α-cristobalite SiO2(101) with single silanols (one OH per surface Si) at 4.9 per nm², reaction O-HfBr3* + H2S → O-HfBr2(SH)* + HBr (co-reactant's ligand exchange; following O-H* + HfBr4 → O-HfBr3* + HBr; the grafted Hf is bonded to one O and one OH of the surface), 1.63 nm² cell
functional: r2SCAN+rVV10
Bader charge of the reacting Hf atom at the transition state: 2.45 e
Bader charge of the reacting Br atom at the transition state: -0.44 e
Bader charge of the reacting S atom at the transition state: -0.42 e
Bader charge of the reacting H atom at the transition state: 0.26 e

amorphous HfO2 with 6.7 OH/nm², reaction C3H9OSi* + H2O → C3H10OSi + OH* at a full inhibitor layer of (dimethylamino)trimethylsilane (bound by SiMe3(NMe2) + H* → SiC3H9* + C2H7N; 2.5 per nm²), 1.19 nm² cell
functional: r2SCAN+rVV10
remark: one patch of a glass that a learned potential made
Bader charge of the reacting Hf atom at the transition state: 2.76 e
Bader charge of the reacting H atom at the transition state: 0.64 e